Simulation summary

Q: What does rev-vdW-DF2 give for Cu in place of one Mo atom 5.2 Å below the Mo(111) surface (remark: run without spin, though it may be magnetic)?
A: The vertical position of Cu above the clean surface's outermost atoms is -5.18 Å, the off-center displacement of Cu is 0.01 Å, the d_min(Cu–Mo) is 2.65 Å, the Bader net atomic charge Q(Cu) is -0.35 e and the greatest distance moved by a host atom is 0.05 Å.

Task: estimate the rev-vdW-DF2 result for a single Cu_Si defect 1.9 Å beneath the Si-terminated NbSi2(10-12) surface.
Answer: vertical position of Cu above the clean surface's outermost atoms -2.03 Å, off-center displacement of Cu 0.17 Å, d_min(Cu–Si) 2.41 Å, d_min(Cu–Nb) 2.65 Å, Bader net atomic charge Q(Cu) -0.40 e and greatest distance moved by a host atom 0.27 Å

Task: estimate the rev-vdW-DF2 result for Cu in place of one Ni atom in the top plane of the ferromagnetic Ni(100) surface.
Answer: vertical position of Cu above the clean surface's outermost atoms 0.12 Å, off-center displacement of Cu 0.12 Å, d_min(Cu–Ni) 2.49 Å, Bader net atomic charge Q(Cu) 0.02 e, change in the slab's magnetic moment -0.9 μB and greatest distance moved by a host atom 0.02 Å

Q: What does rev-vdW-DF2 give for substitutional Cu at the Al site 2.1 Å below the Al/Ni-terminated NiAl(110) surface?
A: The vertical position of Cu above the clean surface's outermost atoms is -2.19 Å, the off-center displacement of Cu is 0.06 Å, the d_min(Cu–Ni) is 2.45 Å, the d_min(Cu–Al) is 2.79 Å, the Bader net atomic charge Q(Cu) is -0.11 e and the greatest distance moved by a host atom is 0.07 Å.

Task: estimate the rev-vdW-DF2 result for the Cu_Si defect 5.4 Å beneath the Sc-terminated (010) surface of ScSi (axes c < a < b) (remark: run without spin, though it may be magnetic).
Answer: vertical position of Cu above the clean surface's outermost atoms -5.44 Å, off-center displacement of Cu 0.06 Å, d_min(Cu–Si) 2.37 Å, d_min(Cu–Sc) 2.75 Å, Bader net atomic charge Q(Cu) -1.31 e and greatest distance moved by a host atom 0.04 Å

Q: What does rev-vdW-DF2 give for the Cu_Ta defect 4.2 Å beneath the Si-terminated (10-12) surface of TaSi2?
A: The vertical position of Cu above the clean surface's outermost atoms is -4.17 Å, the off-center displacement of Cu is 0.22 Å, the d_min(Cu–Si) is 2.55 Å, the Bader net atomic charge Q(Cu) is 0.01 e and the greatest distance moved by a host atom is 0.13 Å.

Q: What does rev-vdW-DF2 give for Cu occupying a single Al vacancy 2.7 Å below the γ-TiAl(110) surface with Al termination (indices of the four-atom cell)?
A: The vertical position of Cu above the clean surface's outermost atoms is -2.79 Å, the off-center displacement of Cu is 0.06 Å, the d_min(Cu–Al) is 2.68 Å, the d_min(Cu–Ti) is 2.82 Å, the Bader net atomic charge Q(Cu) is -1.17 e and the greatest distance moved by a host atom is 0.11 Å.

Q: What does rev-vdW-DF2 give for a single Cu-for-W substitution in the uppermost atomic plane of W(100) (remark: a whole plane shifted sideways, so it may depend on the slab's size)?
A: The vertical position of Cu above the clean surface's outermost atoms is -0.07 Å, the off-center displacement of Cu is 0.26 Å, the d_min(Cu–W) is 2.65 Å, the Bader net atomic charge Q(Cu) is -0.25 e and the greatest distance moved by a host atom is 0.27 Å.

Task: estimate the rev-vdW-DF2 result for substitutional Cu at the Al site 4.3 Å below the Al/Rh-terminated RhAl(110) surface.
Answer: vertical position of Cu above the clean surface's outermost atoms -4.33 Å, off-center displacement of Cu 0.02 Å, d_min(Cu–Rh) 2.59 Å, d_min(Cu–Al) 2.94 Å, Bader net atomic charge Q(Cu) 0.10 e and greatest distance moved by a host atom 0.05 Å

Q: What does rev-vdW-DF2 give for substitutional Cu at the Ni site 5.0 Å below the Ni/Si-terminated NiSi(010) surface (axes b < a < c)?
A: The vertical position of Cu above the clean surface's outermost atoms is -4.97 Å, the off-center displacement of Cu is 0.04 Å, the d_min(Cu–Si) is 2.33 Å, the d_min(Cu–Ni) is 2.64 Å, the Bader net atomic charge Q(Cu) is -0.25 e and the greatest distance moved by a host atom is 0.08 Å.

Task: estimate the rev-vdW-DF2 result for copper replacing one tantalum atom 0.9 Å below the nitrogen-terminated (10-11) face of ε-phase TaN.
Answer: vertical position of Cu above the clean surface's outermost atoms -1.20 Å, off-center displacement of Cu 0.39 Å, d_min(Cu–N) 2.01 Å, Bader net atomic charge Q(Cu) 0.19 e and greatest distance moved by a host atom 1.18 Å

Task: estimate the rev-vdW-DF2 result for the Cu_Ru defect 0.2 Å beneath the CsCl-type RuSi(110) surface with mixed Ru/Si termination.
Answer: vertical position of Cu above the clean surface's outermost atoms -0.09 Å, off-center displacement of Cu 0.08 Å, d_min(Cu–Si) 2.53 Å, d_min(Cu–Ru) 2.88 Å, Bader net atomic charge Q(Cu) 0.01 e and greatest distance moved by a host atom 0.10 Å

Q: What does rev-vdW-DF2 give for Si-terminated NiSi2(111) with one Si atom in the surface plane replaced by Cu?
A: The vertical position of Cu above the clean surface's outermost atoms is -0.27 Å, the off-center displacement of Cu is 0.27 Å, the d_min(Cu–Ni) is 2.39 Å, the d_min(Cu–Si) is 2.45 Å, the Bader net atomic charge Q(Cu) is 0.00 e and the greatest distance moved by a host atom is 0.13 Å.

Q: What does rev-vdW-DF2 give for Cu in place of one Ir atom in the top plane of the Ir(100) surface (remark: the real surface reconstructs, unlike this one)?
A: The vertical position of Cu above the clean surface's outermost atoms is 0.06 Å, the off-center displacement of Cu is 0.06 Å, the d_min(Cu–Ir) is 2.68 Å, the Bader net atomic charge Q(Cu) is 0.25 e and the greatest distance moved by a host atom is 0.03 Å.

Task: estimate the rev-vdW-DF2 result for a single copper solute atom on a substitutional site 4.5 Å below the (111) surface of palladium.
Answer: vertical position of Cu above the clean surface's outermost atoms -4.53 Å, off-center displacement of Cu 0.02 Å, d_min(Cu–Pd) 2.72 Å, Bader net atomic charge Q(Cu) 0.28 e and greatest distance moved by a host atom 0.05 Å

Q: What does rev-vdW-DF2 give for Cu in place of one Co atom 3.8 Å below the Co/Si-terminated CoSi2(110) surface?
A: The vertical position of Cu above the clean surface's outermost atoms is -3.74 Å, the off-center displacement of Cu is 0.06 Å, the d_min(Cu–Si) is 2.40 Å, the Bader net atomic charge Q(Cu) is -0.70 e and the greatest distance moved by a host atom is 0.14 Å.

Q: What does rev-vdW-DF2 give for Cu-doped stepped Rh(211) (one dopant atom on the Rh site 2.2 Å below the surface)?
A: The vertical position of Cu above the clean surface's outermost atoms is -2.29 Å, the off-center displacement of Cu is 0.06 Å, the d_min(Cu–Rh) is 2.61 Å, the Bader net atomic charge Q(Cu) is 0.23 e and the greatest distance moved by a host atom is 0.05 Å.

Task: estimate the rev-vdW-DF2 result for a single Cu_Si defect 5.6 Å beneath the Si-terminated ZrSi2(021) surface (axes c < a < b) (remark: run without spin, though it may be magnetic).
Answer: vertical position of Cu above the clean surface's outermost atoms -5.61 Å, off-center displacement of Cu 0.06 Å, d_min(Cu–Si) 2.33 Å, d_min(Cu–Zr) 2.75 Å, Bader net atomic charge Q(Cu) -0.73 e and greatest distance moved by a host atom 0.21 Å

Q: What does rev-vdW-DF2 give for one Cu atom replacing one Si atom 4.4 Å under the Si-terminated (112) face of WSi2 in its tetragonal form?
A: The vertical position of Cu above the clean surface's outermost atoms is -4.39 Å, the off-center displacement of Cu is 0.04 Å, the d_min(Cu–Si) is 2.53 Å, the d_min(Cu–W) is 2.67 Å, the Bader net atomic charge Q(Cu) is -0.17 e and the greatest distance moved by a host atom is 0.41 Å.

Task: estimate the rev-vdW-DF2 result for the δ-Ni2Si(100) slab in which one Ni atom 0.7 Å below the Ni-terminated surface is replaced by Cu (axes b < a < c).
Answer: vertical position of Cu above the clean surface's outermost atoms -0.41 Å, off-center displacement of Cu 0.26 Å, d_min(Cu–Si) 2.32 Å, d_min(Cu–Ni) 2.49 Å, Bader net atomic charge Q(Cu) -0.13 e and greatest distance moved by a host atom 0.11 Å

Q: What does rev-vdW-DF2 give for Cu_Mo defect 2.4 Å beneath the Si-terminated hexagonal MoSi2(10-11) surface?
A: The vertical position of Cu above the clean surface's outermost atoms is -2.48 Å, the off-center displacement of Cu is 0.22 Å, the d_min(Cu–Si) is 2.51 Å, the d_min(Cu–Mo) is 2.98 Å, the Bader net atomic charge Q(Cu) is -0.08 e and the greatest distance moved by a host atom is 0.37 Å.